Computed values

* CaHfIr in P4/nmm, (001) slab: RPA, on RPBE's structures adsorption energy of CO in the random phase approximation -1.22 eV
* BNbS in R-3m, (0001) slab: RPA, on RPBE's structures adsorption energy of CO in the random phase approximation -0.07 eV
* Ta5Ga2Sn in Fmmm, (001) surface: RPA, on RPBE's structures adsorption energy of CO in the random phase approximation -3.01 eV
* CaPPd3 in P4/nmm, (001) slab: RPA, on RPBE's structures adsorption energy of CO in the random phase approximation -1.25 eV
* BeRu3V2 in P-3m1, (11-20) slab, sites: 2: RPA, on RPBE's structures adsorption energy of CO in the random phase approximation -1.72 eV
* NOTi4 in Cmmm, (010) slab, sites: 2: RPA, on RPBE's structures adsorption energy of CO in the random phase approximation -2.28 eV
* HfTa2C3 in Immm, (101) surface: RPA, on RPBE's structures adsorption energy of CO in the random phase approximation -0.83 eV
* C2HfTa in R-3m, (10-14) slab: RPA, on RPBE's structures adsorption energy of CO in the random phase approximation -0.54 eV
* C2CrTi in P63/mmc, (0001) slab: RPA, on RPBE's structures adsorption energy of CO in the random phase approximation -1.95 eV
* As4BaNi4Tl in Cmmm, (010) slab: RPA, on RPBE's structures adsorption energy of CO in the random phase approximation -0.18 eV
* C2HfNb in R-3m, (10-14) slab: RPA, on RPBE's structures adsorption energy of CO in the random phase approximation -0.54 eV
* CNTi2 in P4/mmm, (110) slab: RPA, on RPBE's structures adsorption energy of CO in the random phase approximation -0.06 eV
* CGeTa2 in P63/mmc, (0001) slab: RPA, on RPBE's structures adsorption energy of CO in the random phase approximation -1.81 eV
* Ga4LiNi3 in Im-3m, (110) slab, sites: 2: RPA, on RPBE's structures adsorption energy of CO in the random phase approximation -0.61 eV
* Nb3Ru4Zn in P4/mmm, (001) surface: RPA, on RPBE's structures adsorption energy of CO in the random phase approximation -1.56 eV
* C3Nb2Zr2 in R-3m, (0001) slab, sites: 2: RPA, on RPBE's structures adsorption energy of CO in the random phase approximation -2.20 eV
* CN2Zr6 in P-31m, (0001) slab: RPA, on RPBE's structures adsorption energy of CO in the random phase approximation -2.44 eV
* HfPd2 in I4/mmm, (110) surface: RPA, on RPBE's structures adsorption energy of CO in the random phase approximation -0.79 eV
* AuNi2Pr2 in Cmmm, (010) slab: RPA, on RPBE's structures adsorption energy of CO in the random phase approximation -1.54 eV
* N5Zr6 in C2/m, (021) slab: RPA, on RPBE's structures adsorption energy of CO in the random phase approximation -2.26 eV
* Ba3In2O6 in I4/mmm, (001) slab, sites: 1: the study of adsorption in the RPA (on RPBE's orbitals and r2SCAN+rVV10's structures) adsorption energy of CO in the random phase approximation 0.22 eV
* OSiTi3 in Cmcm, (110) slab: RPA, on RPBE's structures adsorption energy of CO in the random phase approximation -2.62 eV
* AlBe2Ru2 in I4/mmm, (001) slab, sites: 2: RPA, on RPBE's structures adsorption energy of CO in the random phase approximation -1.52 eV
* Ag2BaZn3 in P6/mmm, (10-11) slab, sites: 2: RPA, on RPBE's structures (remark: relaxed again to a volume 9% larger than its try's) adsorption energy of CO in the random phase approximation -0.06 eV
* LaNi2Si in R-3m, (0001) slab: RPA, on RPBE's structures adsorption energy of CO in the random phase approximation -1.45 eV
* LaTi2Ir2 in I4/mmm, (112) surface: RPA, on RPBE's structures adsorption energy of CO in the random phase approximation -1.98 eV
* BCSc in Cmcm, (010) slab, sites: 2: RPA, on RPBE's structures adsorption energy of CO in the random phase approximation -1.30 eV
* Cu6GeZn in P-6m2, (0001) slab: RPA, on RPBE's structures (remark: relaxed again to a volume 9% larger than its try's) adsorption energy of CO in the random phase approximation -0.35 eV
* Ga3MoRu4 in I4/mmm, (001) slab, sites: 2: RPA, on RPBE's structures adsorption energy of CO in the random phase approximation -0.96 eV
* Ag2NdZn3 in P6/mmm, (0001) slab, sites: 2: RPA, on RPBE's structures adsorption energy of CO in the random phase approximation -0.48 eV
* Zr2BTe in P63/mmc, (0001) surface, sites: 2: RPA, on RPBE's structures adsorption energy of CO in the random phase approximation -2.81 eV
* Ge2Ni2Y in I4/mmm, (001) slab: RPA, on RPBE's structures adsorption energy of CO in the random phase approximation -0.55 eV